Simulation summary

At the PBEsol+DMFT level, Y_Ba in tetragonal Ti2LaBaO6 (P4/mmm) (1 in 4) shows a long-time d-shell moment in the paramagnet (maximum over sites) of 0.194 μ_B and a maximum equal-time d-shell moment of 1.281 μ_B.
According to PBEsol+DMFT, HfMn5O6 (P-6) (remark: not the ground state) has a long-time d-shell moment in the paramagnet (maximum over sites) of 4.832 μ_B and a maximum equal-time d-shell moment of 4.850 μ_B.
At the PBEsol+DMFT level, Rh_Ir (next to 6 Gd and 3 In) in trigonal InIrGd (P31m) (1 in 9) shows a long-time d-shell moment in the paramagnet (maximum over sites) of 0.030 μ_B and a maximum equal-time d-shell moment of 1.159 μ_B.
According to PBEsol+DMFT, rhombohedral V3Zr4N7 (R3m) has a long-time d-shell moment in the paramagnet (maximum over sites) of 1.846 μ_B and a maximum equal-time d-shell moment of 2.384 μ_B.
At the PBEsol+DMFT level, orthorhombic FeHfB4 (Cmmm) shows a long-time d-shell moment in the paramagnet (maximum over sites) of 0.220 μ_B and a maximum equal-time d-shell moment of 1.665 μ_B.
According to PBEsol+DMFT, the (10-10) hexagonal Zn3Ni2IrZr3 surface (P-62m) (6.1 Å film) has a long-time d-shell moment in the paramagnet (maximum over sites) of 0.060 μ_B, a maximum equal-time d-shell moment of 1.010 μ_B and a quasi-particle mass in units of the bare band mass of 1.049.
At the PBEsol+DMFT level, orthorhombic MnSbSe2Br (Pnma) (remark: not the ground state) shows a long-time d-shell moment in the paramagnet (maximum over sites) of 4.838 μ_B and a maximum equal-time d-shell moment of 4.855 μ_B.
According to PBEsol+DMFT, monoclinic CrMo2Nb3C6 (C2/m) has a long-time d-shell moment in the paramagnet (maximum over sites) of 0.765 μ_B, a maximum equal-time d-shell moment of 2.048 μ_B and a quasi-particle mass in units of the bare band mass of 1.395.